[DFT-PBEsol] GaIn₂Zr (P4/mmm): formation energy from the elements = -0.32 eV/atom
[MACE-MPA-0 (machine-learned potential)] BGa₂NP₂ (Cm): formation energy from the elements = -0.24 eV/atom